Formula & Space group & Case & Theory & Electron affinity (EA) [eV] & measured \\
\hline
anticotunnite dilithium oxide & - & (0 0 1) surface, d$_{slab}$ = 11.7 Å & rev-vdW-DF2 & 1.51 & - \\
Sr$_2$AlGeAs & P2$_1$/m & (1 0 0) surface, d$_{slab}$ = 14.6 Å & optB86b-vdW & 3.13 & - \\
ordered Si$_{0.5}$Ge$_{0.5}$ & C2 & (1 0 0) surface, 12.3 Å thick hydrogen-passivated film & HSE06 hybrid DFT & 3.35 & - \\
ordered Hf$_{0.8}$Zr$_{0.2}$S$_2$ & C2/m & two-dimensional structure, 1 layer thick & DFT-LDA & 5.48 & - \\
thallium monochloride & Fm$\bar{3}$m & (0 0 1) surface, d$_{slab}$ = 9.5 Å & r2SCAN meta-GGA & 2.60 & - \\
Hg$_2$Zn$_3$Se$_4$Te & R3m & (0 1 0) surface, d$_{slab}$ = 4.2 Å & GGA-PBEsol & 3.87 & - \\
ScWN$_3$ & P2$_1$/m & (0 1 0) surface, d$_{slab}$ = 5.2 Å & HSE06 hybrid DFT & 2.66 & - \\
cesium tetrahydridoborate & F$\bar{4}$3m & (0 0 1) surface, d$_{slab}$ = 7.2 Å & GGA-PBEsol & 0.90 & - \\
ordered PbSe$_{0.8}$Te$_{0.2}$ & I4/mmm & (0 0 1) surface, d$_{slab}$ = 15.4 Å & BEEF-vdW & 4.06 & - \\
Pb$_4$GeSe$_5$ & I4 & (1 1 0) surface, d$_{slab}$ = 13.4 Å & r2SCAN meta-GGA & 3.29 & - \\
16H polytype of cadmium diiodide & P6$_3$mc & two-dimensional structure, 3-layer & r2SCAN+D3(BJ) & 3.82 & - \\
Gd2S3-type Y2O3 & Pnma & (001) surface, 6.4 Å film & r2SCAN+rVV10 & 3.55 & Y2O3 (Ia-3): electron affinity 1.84 eV \\
bismuth(III) fluoride & Pnma & (1 0 0) surface, d$_{slab}$ = 16.3 Å & r2SCAN+D4 & 2.69 & - \\
RbSr$_2$TaO$_5$ & Immm & (0 1 0) surface, d$_{slab}$ = 9.4 Å & r2SCAN+D3(BJ)-ATM & 3.03 & - \\
Bi$_2$S$_2$Se & - & neutral Se-site vacancy in a sheet, 35-atom supercell & GGA-PBEsol & 4.88 & - \\
ordered InP$_{0.75}$As$_{0.25}$ & - & (11$\bar{2}$0)-oriented film, t$_{film}$ ≈ 10 Å, surface ∥ parent {110}_cubic & HSE06 hybrid DFT & 3.92 & - \\
RaFAt & P4/nmm & (1 0 1) surface, d$_{slab}$ = 8.3 Å & HSE06 hybrid DFT & 1.37 & - \\
Sr$_2$Ag$_2$ZrS$_5$ & C2/m & (0 1 0) surface, d$_{slab}$ = 3.9 Å & HSE06 hybrid DFT & 2.59 & - \\
Cd2Zn3S5 & Cm & (010) surface, 7.8 Å film & r2SCAN meta-GGA & 3.76 & - \\
Lu$_2$Zr$_2$O$_7$ & C2/m & (0 1 0) surface, d$_{slab}$ = 9.2 Å & EV93 & 2.05 & - \\
Ge3Si & Pmm2 & (010) surface, 13.0 Å film, hydrogen-capped & r2SCAN+D3(BJ) & 3.63 & - \\
CuC4N2H4Cl2 & - & Hg substituting for Cu in a sheet, 1 in 4 & HSE06 hybrid DFT & 3.92 & - \\
BeCdSSe & P3m1 & (11$\bar{2}$0) surface, d$_{slab}$ = 17.1 Å & r2SCAN meta-GGA & 3.46 & - \\
CuSnSbSe$_3$ & P2$_1$/m & (0 1 0) surface, d$_{slab}$ = 8.0 Å & HSE06 hybrid DFT & 4.30 & - \\